DFT results

compound, case, method, remark, "Ru 3d5/2 binding energy (referenced to the Fermi level, calibrated to one measured line) [eV]", ΔE_B(Ru 3d5/2) relative to the substrate line [eV], Ru 3d5/2 initial-state shift vs. the substrate line [eV], final-state component of the Ru 3d5/2 CLS (referenced to the substrate line) [eV]
bare Ru(0001) surface, "surface Ru atom (bonded to 9 Ru, and to C and S of the adsorbate; 0.2 Å above the adsorbate-free surface's top heavy atom) beside reacted thiophene (rearranged), surface coverage 0.99 nm⁻²", r2SCAN ΔSCF on r2SCAN+rVV10 geometries, "its lab check passed, but had no case like this; other products may be lower", 279.93, -0.07, -0.13, 0.06